[RPBE ΔSCF on r2SCAN+rVV10 geometries] Cu(111) (clean surface), Si atom (in CH3Cl2Si; bonded to C and 2 Cl, and to Cu of the surface) of reacted SiMeCl3 (split into CH3Cl2Si (on Cu) and Cl (on Cu)), 1.14 nm⁻² coverage (remark: its lab check passed, but had no case like this; other products may be lower): Si 2p3/2 XPS peak position on a Fermi-referenced binding-energy scale calibrated with one measured line = 100.86 eV